Calculated properties

formula; case; theory; remark; result
5-layer MoSe2 film in the AbA/BcB/CaC/AbA/BcB configuration; registry given bottom first, anions in caps; r²SCAN+rVV10; not checked against measurements; interlayer binding energy (per interface) 21.74 meV/Å²
a bilayer of WSSe (Se-W-S from the bottom) on MoSe2 sliding from AbA BcB to AbA CaC stacking; sites lettered from the bottom, anions in capitals, strained to a common lattice; rev-vdW-DF2; "not checked against measurements; sensitive to the choice of valence shells"; "interlayer binding energy (in AbA CaC stacking) 22.35 meV/Å²; sliding barrier (out of AbA CaC stacking) 16.53 meV per unit cell; sliding barrier per area (out of AbA CaC stacking) 1.794 meV/Å²; sliding barrier (out of AbA BcB stacking) 14.92 meV per unit cell; peak interlayer shear stress (out of AbA CaC stacking) 476 MPa"
antiparallel bilayer of GaSe-type AlS on H-MoTe2 sliding from AbA BaaB to AbA CbbC stacking; site letters run upward, cations lowercase and anions uppercase, layers constrained to equal in-plane lattice constants; rev-vdW-DF2; "not checked against measurements; sensitive to the choice of valence shells"; "interlayer binding energy (in AbA BaaB stacking) 18.96 meV/Å²; sliding barrier (out of AbA BaaB stacking) 20.63 meV per unit cell; sliding barrier per area (out of AbA BaaB stacking) 1.896 meV/Å²; sliding barrier (out of AbA CbbC stacking) 6.49 meV per unit cell; peak interlayer shear stress (out of AbA BaaB stacking) 391 MPa"
bilayer of WSSe (Se-W-S from the bottom) on WSe2 sliding from AbA BcB to AbA CaC stacking; site letters run upward, cations lowercase and anions uppercase, layers constrained to equal in-plane lattice constants; optB86b-vdW; "not checked against measurements; sensitive to the choice of valence shells"; "interlayer binding energy (in AbA CaC stacking) 24.56 meV/Å²; sliding barrier (out of AbA CaC stacking) 14.94 meV per unit cell; sliding barrier per area (out of AbA CaC stacking) 1.621 meV/Å²; sliding barrier (out of AbA BcB stacking) 14.69 meV per unit cell; peak interlayer shear stress (out of AbA CaC stacking) 435 MPa"
a 5-layer stack of WS2 in AbA BaB CbC BcB CbC stacking; sites lettered from the bottom, anions in capitals; r²SCAN+rVV10; not checked against measurements; "interlayer binding energy (per interface) 22.63 meV/Å²; electrostatic potential step (vacuum above minus below) 55.5 mV; out-of-plane 2D polarization (positive upward) 0.491 pC/m"
bilayer of H-MoSTe (Te-Mo-S from the bottom) on WSe2 sliding from AbA BaB to AbA CbC stacking; site letters run upward, cations lowercase and anions uppercase, layers constrained to equal in-plane lattice constants; optB86b-vdW; "not checked against measurements; sensitive to the choice of valence shells"; "interlayer binding energy (in AbA BaB stacking) 26.12 meV/Å²; sliding barrier (out of AbA BaB stacking) 38.65 meV per unit cell; sliding barrier per area (out of AbA BaB stacking) 4.057 meV/Å²; sliding barrier (out of AbA CbC stacking) 1.12 meV per unit cell; peak interlayer shear stress (out of AbA BaB stacking) 761 MPa"
antiparallel BL SnS2 in the AbC AcB → AbC BaC sliding transition; registry given bottom first, anions in caps; DFT-LDA; "not checked against measurements; the LDA lacks long-range dispersion"; interlayer binding energy 10.85 meV/Å²
a 4-layer stack of MoS2 in AbA BcB CaC AbA stacking; sites lettered from the bottom, anions in capitals; DFT-LDA; "not checked against measurements; the LDA lacks long-range dispersion"; interlayer binding energy (per interface) 12.64 meV/Å²
5-layer stack of BN in Ab Ca Ab Bc Ca stacking; registry given bottom first, anions in caps; DFT-LDA; "not checked against measurements; the LDA lacks long-range dispersion"; interlayer binding energy (per interface) 10.29 meV/Å²
parallel bilayer InSe sliding from the AbbA BccB to the AbbA CaaC configuration; under +4% biaxial strain, stacking listed bottom to top, anions in uppercase; DFT-LDA; "not checked against measurements; the LDA lacks long-range dispersion"; interlayer binding energy 11.66 meV/Å²
5-ML WSe2 with AbA/BcB/AbA/BaB/AbA interlayer registry; registry given bottom first, anions in caps; r²SCAN+rVV10; not checked against measurements; "interlayer binding energy (per interface) 22.21 meV/Å²; electrostatic potential step (vacuum above minus below) 0.7 mV; out-of-plane 2D polarization (positive upward) 0.006 pC/m"
R-type H-MoTe2 homobilayer undergoing interlayer translation from AbA BcB to AbA CaC registry; registry given bottom first, anions in caps; DFT-LDA; "not checked against measurements; the LDA lacks long-range dispersion"; interlayer binding energy 13.69 meV/Å²
two-layer heterojunction with MoS2 above and polar α-In2Se3 below; √7×√7 on 2×2 cells, rotated by 19°, the polar layer strained to fit, the polar layer's dipole away from MoS2, which lies on its sixfold side; r²SCAN+rVV10; not checked against measurements; "interlayer binding energy 14.93 meV/Å²; interlayer spacing between the facing atomic planes 3.330 Å; electrostatic potential step (vacuum above minus below) -1.185 V; electron transfer from the polar layer to MoS2 -1.89 ×10¹² cm⁻²"
antiparallel bilayer of SnS2 on H-MoTe2 sliding from AbA BaC to AbA CbA stacking; site letters run upward, cations lowercase and anions uppercase, layers constrained to equal in-plane lattice constants; DFT-LDA; "not checked against measurements; the LDA lacks long-range dispersion"; interlayer binding energy (in AbA BaC stacking) 14.00 meV/Å²
stack of MoS2, MoS2 and WS2 (bottom to top) in AbA CaC BcB stacking; site letters run upward, cations lowercase and anions uppercase, layers constrained to equal in-plane lattice constants; DFT-LDA; "not checked against measurements; the LDA lacks long-range dispersion"; interlayer binding energy (per interface) 12.63 meV/Å²
monolayer GaSe-type AlTe on a polar monolayer of α-In2Se3; 1×1 on 1×1 cells, the polar layer strained to fit, the polar layer's dipole towards GaSe-type AlTe, which lies on its fourfold side; r²SCAN+rVV10; not checked against measurements; "interlayer binding energy 14.72 meV/Å²; interlayer spacing between the facing atomic planes 3.300 Å; electrostatic potential step (vacuum above minus below) 1.440 V; electron transfer from the polar layer to GaSe-type AlTe -2.59 ×10¹² cm⁻²"
antiparallel bilayer of GaS sliding from AbbA BaaB to AbbA CbbC stacking; registry given bottom first, anions in caps; optB86b-vdW; "not checked against measurements; sensitive to the choice of valence shells"; "interlayer binding energy (in AbbA CbbC stacking) 19.06 meV/Å²; sliding barrier (out of AbbA CbbC stacking) 13.30 meV per unit cell; sliding barrier per area (out of AbbA CbbC stacking) 1.191 meV/Å²; sliding barrier (out of AbbA BaaB stacking) 12.86 meV per unit cell; peak interlayer shear stress (out of AbbA CbbC stacking) 298 MPa"
2D heterojunction of monolayer SnSe2 and polar α-In2Se3-structured monolayer In2S3; 1×1 on 1×1, polar layer lattice-matched by strain and polarized toward SnSe2, contact on its tetrahedral side; rev-vdW-DF2; not checked against measurements; "interlayer binding energy 16.67 meV/Å²; interlayer spacing between the facing atomic planes 2.980 Å; electrostatic potential step (vacuum above minus below) 1.407 V"
monolayer H-WTe2 on a polar monolayer of α-In2Se3; 2×2 on √3×√3 cells, rotated by 30°, the polar layer strained to fit, the polar layer's dipole towards H-WTe2, which lies on its fourfold side; r²SCAN+rVV10; not checked against measurements; "interlayer binding energy 14.34 meV/Å²; interlayer spacing between the facing atomic planes 3.680 Å; electrostatic potential step (vacuum above minus below) 1.395 V; electron transfer from the polar layer to H-WTe2 -2.20 ×10¹² cm⁻²"
antiparallel BL PtS2 in the AbC AcB → AbC BaC sliding transition; registry given bottom first, anions in caps; DFT-LDA; "not checked against measurements; the LDA lacks long-range dispersion"; interlayer binding energy 14.61 meV/Å²
monolayer InSe on a polar monolayer of α-In2Se3-type Ga2Te3; 1×1 on 1×1 cells, the polar layer strained to fit, the polar layer's dipole towards InSe, which lies on its fourfold side; optB86b-vdW; "not checked against measurements; rough, as the gap is nearly or fully closed"; "interlayer binding energy 19.57 meV/Å²; interlayer spacing between the facing atomic planes 3.180 Å; electrostatic potential step (vacuum above minus below) 0.401 V"
a 4-layer stack of WSi2N4 in AbBcBbA BcCaCcB AbBcBbA BcCaCcB stacking; sites lettered from the bottom, anions in capitals; r²SCAN+rVV10; not checked against measurements; "interlayer binding energy (per interface) 27.65 meV/Å²; electrostatic potential step (vacuum above minus below) 132.0 mV; out-of-plane 2D polarization (positive upward) 1.169 pC/m"
antiparallel BL PtSe2 in the AbC AcB → AbC BaC sliding transition; under +4% biaxial strain, stacking listed bottom to top, anions in uppercase; DFT-LDA; "not checked against measurements; the LDA lacks long-range dispersion"; interlayer binding energy 19.66 meV/Å²
stack of α-In2Se3-type In2S3 (fourfold side up), α-In2Se3-type In2S3 (fourfold side up) and α-In2Se3-type In2S3 (fourfold side down) (bottom to top) in AcBbA BaCcB CaAbC stacking; registry given bottom first, anions in caps; r²SCAN+rVV10; "not checked against measurements; rough, as the gap is nearly or fully closed"; "interlayer binding energy (per interface) 15.79 meV/Å²; electrostatic potential step (vacuum above minus below) 1337.3 mV; out-of-plane 2D polarization (positive upward) 11.841 pC/m"